First-principles data

pyrochlore cadmium pyroniobate; r²SCAN; enthalpy of formation: -2.35 eV/atom
beta-SrCN2 (R-3m); r²SCAN; enthalpy of formation: -0.98 eV/atom; vs lab value: SrCN2 (phase not stated): formation enthalpy = -72.5 kcal/mol (298 K)